| Compound | Symmetry | Method | Maximum local moment m_max [Bohr magnetons] | Spontaneous magnetization [T] | Energy of the lowest non-ferromagnetic order relative to the ferromagnetic state [meV per magnetic atom] |
|---|---|---|---|---|---|
| F6Fe2Sr | C2/c, #15 | r²SCAN+U | 3.45 | 0.70 | 1 |